Computed values

Compound & Case & Method & Remark & Result \\
\hline
nickel–molybdenum neutral-atom pair in isolation & lowest electronic state found, head-on collision, by centre-of-mass energy & scalar-relativistic Hartree-Fock & not checked against measurements & turning-point distance for a collision energy of 3000 eV 0.4244 Å \\
hydrogen–copper neutral-atom pair in isolation & lowest electronic state found, head-on collision, by centre-of-mass energy & scalar-relativistic PBE0 & not checked against measurements & turning-point distance for a collision energy of 1 eV 0.986 Å; turning-point distance for a collision energy of 3 eV 0.915 Å; turning-point distance for a collision energy of 10 eV 0.773 Å; turning-point distance for a collision energy of 30 eV 0.601 Å; turning-point distance for a collision energy of 100 eV 0.4185 Å; turning-point distance for a collision energy of 300 eV 0.2813 Å \\
an isolated pair of neutral B and Zr atoms & lowest electronic state found, head-on collision, by centre-of-mass energy & scalar-relativistic ωB97M-V & not checked against measurements & turning-point distance for a collision energy of 1 eV 1.472 Å; turning-point distance for a collision energy of 3 eV 1.390 Å; turning-point distance for a collision energy of 10 eV 1.227 Å; turning-point distance for a collision energy of 30 eV 1.031 Å; turning-point distance for a collision energy of 100 eV 0.797 Å; turning-point distance for a collision energy of 300 eV 0.577 Å \\
an isolated pair of neutral P and Xe atoms & lowest electronic state found, head-on collision, by centre-of-mass energy & scalar-relativistic LDA & not checked against measurements & turning-point distance for a collision energy of 1 eV 2.303 Å; turning-point distance for a collision energy of 3 eV 1.998 Å; turning-point distance for a collision energy of 10 eV 1.709 Å; turning-point distance for a collision energy of 30 eV 1.439 Å; turning-point distance for a collision energy of 100 eV 1.119 Å; turning-point distance for a collision energy of 300 eV 0.827 Å \\
an isolated pair of neutral Ne and Au atoms & lowest electronic state found, head-on collision, by centre-of-mass energy & scalar-relativistic PBE0 & not checked against measurements & turning-point distance for a collision energy of 1000 eV 0.529 Å; turning-point distance for a collision energy of 3000 eV 0.3612 Å \\
zinc–osmium neutral-atom pair in isolation & lowest electronic state found, head-on collision, by centre-of-mass energy & scalar-relativistic r2SCAN & not checked against measurements & turning-point distance for a collision energy of 300 eV 0.877 Å; turning-point distance for a collision energy of 1000 eV 0.658 Å; turning-point distance for a collision energy of 3000 eV 0.4848 Å \\
aluminum–chlorine neutral-atom pair in isolation & lowest electronic state found, head-on collision, by centre-of-mass energy & scalar-relativistic ωB97M-V & not checked against measurements & turning-point distance for a collision energy of 1000 eV 0.4132 Å; turning-point distance for a collision energy of 3000 eV 0.2492 Å \\
scandium–palladium neutral-atom pair in isolation & lowest electronic state found, head-on collision, by centre-of-mass energy & scalar-relativistic MP2 & not checked against measurements; far from CCSD(T), as second order isn't enough & turning-point distance for a collision energy of 10 eV 1.437 Å \\
zirconium–rhodium neutral-atom pair in isolation & lowest electronic state found, head-on collision, by centre-of-mass energy & scalar-relativistic r2SCAN & not checked against measurements & turning-point distance for a collision energy of 1000 eV 0.675 Å; turning-point distance for a collision energy of 3000 eV 0.478 Å \\
sulfur–ruthenium neutral-atom pair in isolation & lowest electronic state found, head-on collision, by centre-of-mass energy & scalar-relativistic CCSD(T) & not checked against measurements & turning-point distance for a collision energy of 1 eV 1.608 Å; turning-point distance for a collision energy of 3 eV 1.547 Å; turning-point distance for a collision energy of 10 eV 1.417 Å; turning-point distance for a collision energy of 30 eV 1.239 Å; turning-point distance for a collision energy of 100 eV 1.004 Å; turning-point distance for a collision energy of 1000 eV 0.544 Å \\
indium–cesium neutral-atom pair in isolation & lowest electronic state found, head-on collision, by centre-of-mass energy & scalar-relativistic r2SCAN & not checked against measurements & turning-point distance for a collision energy of 1 eV 2.502 Å; turning-point distance for a collision energy of 3 eV 2.271 Å; turning-point distance for a collision energy of 10 eV 1.940 Å; turning-point distance for a collision energy of 30 eV 1.617 Å; turning-point distance for a collision energy of 100 eV 1.275 Å; turning-point distance for a collision energy of 300 eV 1.006 Å \\
an isolated pair of neutral Al and Mo atoms & lowest electronic state found, head-on collision, by centre-of-mass energy & scalar-relativistic CCSD(T) & not checked against measurements & turning-point distance for a collision energy of 1000 eV 0.511 Å; turning-point distance for a collision energy of 3000 eV 0.3394 Å \\
sulfur–lead neutral-atom pair in isolation & lowest electronic state found, head-on collision, by centre-of-mass energy & scalar-relativistic PBE0 & not checked against measurements & turning-point distance for a collision energy of 300 eV 0.855 Å; turning-point distance for a collision energy of 1000 eV 0.614 Å; turning-point distance for a collision energy of 3000 eV 0.4279 Å \\
nickel–platinum neutral-atom pair in isolation & lowest electronic state found, head-on collision, by centre-of-mass energy & scalar-relativistic Hartree-Fock & not checked against measurements; lacks spin-orbit coupling, which matters here & turning-point distance for a collision energy of 3 eV 1.869 Å; turning-point distance for a collision energy of 10 eV 1.630 Å; turning-point distance for a collision energy of 30 eV 1.376 Å; turning-point distance for a collision energy of 100 eV 1.100 Å \\
manganese–tungsten neutral-atom pair in isolation & lowest electronic state found, head-on collision, by centre-of-mass energy & scalar-relativistic PBE0 & not checked against measurements; lacks spin-orbit coupling, which matters here & turning-point distance for a collision energy of 1 eV 1.748 Å; turning-point distance for a collision energy of 3 eV 1.616 Å; turning-point distance for a collision energy of 10 eV 1.432 Å; turning-point distance for a collision energy of 30 eV 1.252 Å; turning-point distance for a collision energy of 100 eV 1.037 Å \\
an isolated pair of neutral Be and O atoms & lowest electronic state found, head-on collision, by centre-of-mass energy & scalar-relativistic r2SCAN & not checked against measurements & turning-point distance for a collision energy of 1000 eV 0.1799 Å; turning-point distance for a collision energy of 3000 eV 0.0912 Å \\
magnesium–zinc neutral-atom pair in isolation & lowest electronic state found, head-on collision, by centre-of-mass energy & scalar-relativistic LDA & not checked against measurements & turning-point distance for a collision energy of 1000 eV 0.4449 Å; turning-point distance for a collision energy of 3000 eV 0.2942 Å \\
sulfur–copper neutral-atom pair in isolation & lowest electronic state found, head-on collision, by centre-of-mass energy & scalar-relativistic r2SCAN & not checked against measurements & turning-point distance for a collision energy of 1000 eV 0.4804 Å; turning-point distance for a collision energy of 3000 eV 0.3218 Å \\
rhodium–gold neutral-atom pair in isolation & lowest electronic state found, head-on collision, by centre-of-mass energy & scalar-relativistic PBE0 & not checked against measurements & turning-point distance for a collision energy of 1000 eV 0.741 Å; turning-point distance for a collision energy of 3000 eV 0.544 Å \\
an isolated pair of neutral As and Ta atoms & lowest electronic state found, head-on collision, by centre-of-mass energy & scalar-relativistic LDA & not checked against measurements; lacks spin-orbit coupling, which matters here & turning-point distance for a collision energy of 1 eV 1.735 Å; turning-point distance for a collision energy of 3 eV 1.688 Å; turning-point distance for a collision energy of 10 eV 1.572 Å; turning-point distance for a collision energy of 30 eV 1.385 Å; turning-point distance for a collision energy of 100 eV 1.128 Å \\
an isolated pair of neutral K and W atoms & lowest electronic state found, head-on collision, by centre-of-mass energy & scalar-relativistic LDA & not checked against measurements; lacks spin-orbit coupling, which matters here & turning-point distance for a collision energy of 1 eV 2.050 Å; turning-point distance for a collision energy of 3 eV 1.872 Å; turning-point distance for a collision energy of 10 eV 1.611 Å; turning-point distance for a collision energy of 30 eV 1.360 Å; turning-point distance for a collision energy of 100 eV 1.075 Å \\
chlorine–molybdenum neutral-atom pair in isolation & lowest electronic state found, head-on collision, by centre-of-mass energy & scalar-relativistic MP2 & not checked against measurements & turning-point distance for a collision energy of 1000 eV 0.547 Å; turning-point distance for a collision energy of 3000 eV 0.3746 Å \\
an isolated pair of neutral H and Lu atoms & lowest electronic state found, head-on collision, by centre-of-mass energy & scalar-relativistic LDA & not checked against measurements & turning-point distance for a collision energy of 1000 eV 0.2206 Å; turning-point distance for a collision energy of 3000 eV 0.1266 Å \\
rhodium–indium neutral-atom pair in isolation & lowest electronic state found, head-on collision, by centre-of-mass energy & scalar-relativistic PBE0 & not checked against measurements & turning-point distance for a collision energy of 1000 eV 0.704 Å; turning-point distance for a collision energy of 3000 eV 0.508 Å \\
calcium–niobium neutral-atom pair in isolation & lowest electronic state found, head-on collision, by centre-of-mass energy & scalar-relativistic MP2 & not checked against measurements & turning-point distance for a collision energy of 10 eV 1.584 Å; turning-point distance for a collision energy of 30 eV 1.335 Å; turning-point distance for a collision energy of 100 eV 1.051 Å; turning-point distance for a collision energy of 300 eV 0.811 Å; turning-point distance for a collision energy of 1000 eV 0.567 Å \\
xenon–thallium neutral-atom pair in isolation & lowest electronic state found, head-on collision, by centre-of-mass energy & scalar-relativistic CCSD(T) & not checked against measurements; less sure, as one determinant describes the pair poorly & turning-point distance for a collision energy of 1000 eV 0.791 Å \\
potassium–gold neutral-atom pair in isolation & lowest electronic state found, head-on collision, by centre-of-mass energy & scalar-relativistic CCSD(T) & not checked against measurements & turning-point distance for a collision energy of 1000 eV 0.627 Å; turning-point distance for a collision energy of 3000 eV 0.4418 Å \\
fluorine–neon neutral-atom pair in isolation & lowest electronic state found, head-on collision, by centre-of-mass energy & scalar-relativistic Hartree-Fock & not checked against measurements & turning-point distance for a collision energy of 1000 eV 0.2948 Å; turning-point distance for a collision energy of 3000 eV 0.166 Å \\
magnesium–chromium neutral-atom pair in isolation & lowest electronic state found, head-on collision, by centre-of-mass energy & scalar-relativistic r2SCAN & not checked against measurements & turning-point distance for a collision energy of 1 eV 2.088 Å; turning-point distance for a collision energy of 3 eV 1.840 Å; turning-point distance for a collision energy of 10 eV 1.487 Å; turning-point distance for a collision energy of 30 eV 1.182 Å; turning-point distance for a collision energy of 100 eV 0.897 Å; turning-point distance for a collision energy of 300 eV 0.634 Å \\
scandium–lead neutral-atom pair in isolation & lowest electronic state found, head-on collision, by centre-of-mass energy & scalar-relativistic Hartree-Fock & not checked against measurements & turning-point distance for a collision energy of 300 eV 0.899 Å; turning-point distance for a collision energy of 1000 eV 0.651 Å; turning-point distance for a collision energy of 3000 eV 0.4595 Å \\
an isolated pair of neutral F and Br atoms & lowest electronic state found, head-on collision, by centre-of-mass energy & scalar-relativistic CCSD(T) & not checked against measurements & turning-point distance for a collision energy of 1000 eV 0.4297 Å; turning-point distance for a collision energy of 3000 eV 0.2807 Å \\
helium–silver neutral-atom pair in isolation & lowest electronic state found, head-on collision, by centre-of-mass energy & scalar-relativistic CCSD(T) & not checked against measurements & turning-point distance for a collision energy of 1000 eV 0.2754 Å; turning-point distance for a collision energy of 3000 eV 0.1552 Å \\